{"compound": "hydroxyl-terminated wurtzite ZnO(0001) with bridging OH at a surface density of 5.6 nm⁻²", "system": "C atom (in C5H14NOSn; bonded to 3 H and N; one of 2 alike) of the adsorbed product of the step O-Sn(iPr)(NMe2)2* + H2O → O-Sn(iPr)(NMe2)(OH)* + HNMe2 (earlier: Sn(iPr)(NMe2)3 binds at O-H and loses NMe2 as HNMe2), adsorbed at an areal density of 0.92/nm²", "method": "r2SCAN ΔSCF on r2SCAN+rVV10 geometries", "remark": "not checked against measurements; the slab has an unscreened polarization field; the product may have lower forms", "core-level C 1s binding-energy shift (relative to C bonded to 3 H and N in gaseous Sn(iPr)(NMe2)3) [eV]": -2.20, "initial-state part of the C 1s shift (relative to C bonded to 3 H and N in gaseous Sn(iPr)(NMe2)3) [eV]": -1.02, "final-state (screening) part of the C 1s shift (relative to C bonded to 3 H and N in gaseous Sn(iPr)(NMe2)3) [eV]": -1.18}
{"compound": "the reaction AlH(CH3)2* → Al(CH3)2* + H* on Al-terminated RuAl(100) precovered with 1.9 dmbd per nm²", "system": "1.61 nm² cell, dmbd: 2,3-dimethylbutadiene", "method": "harmonic transition-state theory on RPBE//rev-vdW-DF2", "remark": "the program warned about an electronic state", "log10 kb (s⁻¹ per site, unit coverages) at 300 °C": 7.3}
{"compound": "gaseous CrI", "system": "name: chromium monoiodide", "method": "binary-encounter-Bethe (BEB) theory on G0W0 levels//ωB97X-D3(BJ)", "remark": "not checked against measurements", "σ_ion (total, electron impact, 70 eV) [Å²]": 10.6, "σ_ion (total, electron impact, 100 eV) [Å²]": 10.0, "σ_ion (total, electron impact, 200 eV) [Å²]": 7.83, "σ_ion (total, electron impact, 500 eV) [Å²]": 4.64, "σ_ion (total, electron impact, 1000 eV) [Å²]": 2.83}
{"compound": "4H-SiC", "space_group": "P63mc, No. 186", "system": "defect pair of antisite silicon on the carbon sublattice and boron substituting for carbon, 4H polytype, charge 0, spin 1/2, on the quasi-cubic site of C and the quasi-cubic site of C, about C1 symmetry, nucleus: Si with 3 C at 1.87 to 1.88 Å and 1 Si at 2.20 Å, 4.91 Å from the atom with the most spin", "method": "PBEsol on HSE06 geometries", "atomic spin population (Voronoi partitioning) [electrons]": 0.057}
{"compound": "MoGe2N4 homobilayer, layers parallel, in the stacking midway between AbBcBbA BcCaCcB and AbBcBbA CaAbAaC", "system": "site order: bottom to top, uppercase = anion", "method": "DFT-LDA", "remark": "not checked against measurements", "E − E(AbBcBbA BcCaCcB) [meV per unit cell]": 14.04, "van der Waals gap (distance between facing atomic planes) [Å]": 2.964}
{"compound": "the aqueous cleavage of the Si-N bond of Si(NH2)(OH)2-N(SiH3)2 (a cluster model of silicon nitride) by HF with H3PO4", "system": "3 further explicit waters, etchant at 1 mol/L, its parts already together, associative path", "method": "ωB97M-V/C-PCM//B3LYP-D4", "remark": "this method missed its lab check", "free energy of the pre-reaction complex with respect to the isolated reactants at 25 °C [kJ mol⁻¹]": -10.0, "G(TS1) − G(separated reactants) for Si–F bond formation with H transfer at 25 °C [kJ mol⁻¹]": 8.3, "G(first intermediate, adduct) − G(separated reactants) at 25 °C [kJ mol⁻¹]": -23.6, "relative free energy of the second transition structure (H transfer) at 25 °C, with the sum of the isolated reactants set to zero [kJ mol⁻¹]": -16.2, "relative free energy at 25 °C of the adduct formed as the second intermediate, with the sum of the isolated reactants set to zero [kJ mol⁻¹]": -13.4, "ΔG(TS3, Si–N cleavage) vs. separated reactants at 25 °C [kJ mol⁻¹]": 5.2}
{"compound": "gaseous CoCl(CO)3", "system": "name: tricarbonylchlorocobalt", "method": "G0W0@ωB97X-D3(BJ)//ωB97X-D3(BJ)", "remark": "not checked against measurements; a ground state's spin is unsure", "binding energy of the occupied level numbered 13 from the HOMO, degenerate sets counted once [eV]": 20.0, "binding energy of the occupied level numbered 14 from the HOMO, degenerate sets counted once [eV]": 20.3, "binding energy of the occupied level numbered 15 from the HOMO, degenerate sets counted once [eV]": 23.2, "binding energy of the occupied level numbered 16 from the HOMO, degenerate sets counted once [eV]": 36.2}
{"compound": "monoclinic HfO2(001) film on an amorphous SiO2 substrate", "system": "Hf atom (bonded to 6 O at 1.92 to 2.35 Å; 3.4 Å from the defect's centre; 1.2 Å into the monoclinic HfO2 from the interface) at an O vacancy (charge 0; 3.4 Å into the monoclinic HfO2 from the interface) in a stack", "method": "r2SCAN ΔSCF on HSE06 geometries", "remark": "atoms' shifts narrowly missed their lab check; one small model of the interface; the frozen core made Hf's shifts 21% too large in test molecules", "ΔBE of Hf 4f (reference: mean line inside monoclinic HfO2, defect absent) [eV]": -0.30}
{"compound": "h-BN", "space_group": "P63/mmc, No. 194", "system": "defect pair of beryllium substituting for boron and aluminum substituting for boron, at the measured lattice, charge +1, spin 1, about C1 symmetry, nucleus: Al with 4 N at 1.77 to 2.01 Å, part of the defect, 1.79 Å from the atom with the most spin", "method": "DD-PBE0 on HSE06 geometries", "quadrupole coupling constant CQ(²⁷Al) [MHz]": 8.87, "atomic spin population (Voronoi partitioning) [electrons]": 0.004}
{"compound": "aqueous reaction of the OH⁻ ion with GeF3-NH2 (a model cluster for the oxidised surface of germanium nitride) that breaks the Ge–N bond", "system": "3 additional explicit H₂O, etchant at 1 mol L⁻¹, associative reaction path", "method": "PBE0-D3(BJ)/SMD//B3LYP-D4", "remark": "this method missed its lab check", "ΔG‡ at 25 °C (maximum rise in G from the reactants or any prior minimum) [kJ mol⁻¹]": 46.7, "log10 of the Eyring rate constant per bond (s⁻¹) at 25 °C and 1 M etchant": 4.6}
{"compound": "cation-codoped polar orthorhombic HfO2 containing Sr (6.25% of cation sites) and Mo (6.25% of cation sites)", "system": "zero external stress, single Hf28Sr2Mo2O64 SQS cell, concerted ferroelectric switching by O migration across the cation layers via Pbcm", "method": "r2SCAN+rVV10", "volume per cation at the transition state [Å^3]": 32.94, "calculated bandgap (at the transition state) [eV]": 2.11}
{"compound": "amorphous In-Ga oxide (In:Ga = 1:1)", "system": "O atom (bonded to 1 In and 2 Ga; 2.79 Å from the defect) at an O vacancy holding one H (charge -1; as H on metal; the missing O was bonded to 3 In and 1 Ga; nearest metals Ga at 1.5 Å, In at 2.4 Å, In at 2.4 Å, In at 2.5 Å and Ga at 3.6 Å)", "method": "r²SCAN", "remark": "such values missed their lab check; a learned potential made the glass; it may ionize in a larger cell; metals trap two of the electrons, and in HSE06 such forms are almost never as stable as charge +1", "¹⁷O quadrupole coupling C_Q (eQV_zz/h) [MHz]": 5.47, "asymmetry ηQ of the quadrupole coupling tensor": 0.22}
{"compound": "SiO2 (amorphous, OH coverage 4.1 nm⁻²)", "system": "reaction O-H* + O-Pd(acac)* → (O)2Pd* + Hacac (later ligand exchange; following O-H* + Pd(acac)2 → O-Pd(acac)* + Hacac; the grafted Pd is bonded to one O and one OH of the surface), in-plane supercell area of 1.45 nm²", "method": "HSE06-D3(BJ)//r2SCAN+rVV10 with a ωB97M-V cluster correction", "remark": "r2SCAN+rVV10 missed its lab check on barriers; may be largely strain; one patch of a glass that a learned potential made", "ETS − EIS (activation barrier from the start of the path) [eV]": 1.06, "ΔE‡_rev (adsorbed products → TS) [eV]": 0.22}
{"compound": "ligand exchange Zr(N(CH3)2)4 + SiH2Cl2 → Zr(N(CH3)2)3Cl + SiH2ClN(CH3)2 in the gas phase", "method": "PBE0-D3(BJ)//ωB97X-D3(BJ)", "remark": "not checked against measurements", "enthalpy of the singlet transition state for step 2 of 2 relative to the separated reactants at 298 K [kJ mol⁻¹]": -42.8}
{"compound": "SnF4 (001) surface", "system": "reaction Sn* + 4 F* + 2 Zn(C2H5)2(g) → Sn vacancy + SnF2(C2H5)2(g) + 2 ZnF(C2H5)(g) at a top Sn atom (originally bonded to 6 F), surface area of 1.65 nm² per cell", "method": "HSE06-D3(BJ)//r2SCAN+rVV10", "remark": "r2SCAN+rVV10 missed its lab check on which materials etch", "overall reaction energy per atom removed [eV]": 2.43}
{"compound": "amorphous Si3N4 terminated with 4.3 F atoms and 4.3 NH groups per nm²", "system": "etch step (*N)SiF3 + CF4(g) → *N(CF3) + SiF4(g) (CF4 breaking the last Si-N back bond; once the site has reacted with 2 HF), Si site with initial Si-F bond lengths of 1.57, 1.58 and 1.58 Å and Si-N of 1.67 Å, cleavage of the 1.67 Å bond, 1.16 nm² surface cell", "method": "HSE06-D3(BJ)//r2SCAN+rVV10", "remark": "one patch of a glass that a learned potential made; one site of one small amorphous model; the surface is metastable, as it has a lower form", "calculated initial thin-slab band gap including surface states [eV]": 5.08, "highest occupied level of the slab relative to the vacuum level before reaction [eV]": -6.86, "lowest unoccupied level of the slab relative to the vacuum level before reaction [eV]": -1.79}